DFT results

According to r2SCAN meta-GGA, Ti2HfO6 (P2_1/c, No. 14) has an enthalpy of formation of -3.46 eV atom⁻¹.

At the r2SCAN+U level, NiV2O5 (P-1) shows an enthalpy of formation of -2.17 eV atom⁻¹.

At the r2SCAN meta-GGA level, PaIr3B2 (P4/mmm) shows an enthalpy of formation of -0.31 eV atom⁻¹.

According to r2SCAN+U+rVV10, rhombohedral copper(I) ferrite has an enthalpy of formation of -1.27 eV atom⁻¹. Experiment gives CuFeO2 (R-3m) a formation enthalpy of -122.5 kcal/mol (298 K).

At the r2SCAN meta-GGA level, 4H-germanium (P6_3/mmc, No. 194) shows an enthalpy of formation of 0.01 eV atom⁻¹.

At the r2SCAN+rVV10 level, PdLa2S5 (Pnma, No. 62) shows an enthalpy of formation of -1.58 eV atom⁻¹.

According to r2SCAN+rVV10, NdScTe3 (C2/m) (no spin) has an enthalpy of formation of -1.58 eV atom⁻¹.

According to r2SCAN+rVV10, Zr2PON (Pbca, No. 61) has an enthalpy of formation of -2.28 eV atom⁻¹.

At the r2SCAN meta-GGA level, MgNb2Si (P4bm) shows an enthalpy of formation of -0.35 eV atom⁻¹.

According to r2SCAN+U, CoSrAs2O7 (P2_1/c, No. 14) has an enthalpy of formation of -1.92 eV atom⁻¹.

At the r2SCAN meta-GGA level, Mn2SiO5 (I4_1/a, No. 88) shows an enthalpy of formation of -2.36 eV atom⁻¹.

According to r2SCAN meta-GGA, ZnAl2B2ON4 (P21) has an enthalpy of formation of -1.38 eV atom⁻¹.

According to r2SCAN+rVV10, SnS3 (P2_1/m, No. 11) has an enthalpy of formation of -0.36 eV atom⁻¹.

According to r2SCAN meta-GGA, Au3HSe2O8 (P-1, No. 2) has an enthalpy of formation of -0.36 eV atom⁻¹.

At the r2SCAN+rVV10 level, Bi4Sb2Se9 (P-3m1, No. 164) (spin-paired calculation) shows an enthalpy of formation of -0.38 eV atom⁻¹.

At the r2SCAN meta-GGA level, PdSi6 (C2/m) shows an enthalpy of formation of -0.11 eV atom⁻¹.

According to r2SCAN+rVV10, Sn2TlSb (Pmmn, No. 59) has an enthalpy of formation of 0.08 eV atom⁻¹.

According to r2SCAN meta-GGA, WIn2O3 (Cmcm, No. 63) has an enthalpy of formation of -1.48 eV atom⁻¹.

According to r2SCAN+U+rVV10, Fe2O3 (C2/m) has an enthalpy of formation of -1.61 eV atom⁻¹. In the lab, Fe2O3 (R-3c) shows a formation enthalpy of -824.2 kJ/mol.

At the r2SCAN meta-GGA level, SiTe2 (I-42d) shows an enthalpy of formation of -0.10 eV atom⁻¹.

According to r2SCAN meta-GGA, CaSi2Sb (P2_1, No. 4) has an enthalpy of formation of -0.48 eV atom⁻¹.

At the r2SCAN meta-GGA level, PbPdNd2 (P2_1/c, No. 14) shows an enthalpy of formation of -0.79 eV atom⁻¹.

At the r2SCAN meta-GGA level, ScYF6 (Pmn2_1, No. 31) shows an enthalpy of formation of -4.35 eV atom⁻¹.

According to r2SCAN+rVV10, NbCoTe2 (P2_1/c, No. 14) has an enthalpy of formation of -0.37 eV atom⁻¹.